Simulation summary

compound, space group, method, elastic constant C46 [GPa]
O8Pd3Zn2, C2/m, r²SCAN, -18.8